Computed values

Within GW (G0W0 from PBEsol), a 2D sheet of InAlS₃ [C2/m, no. 12] (1 monolayer) is found to have a theoretical direct gap E_g,dir of 3.809 eV.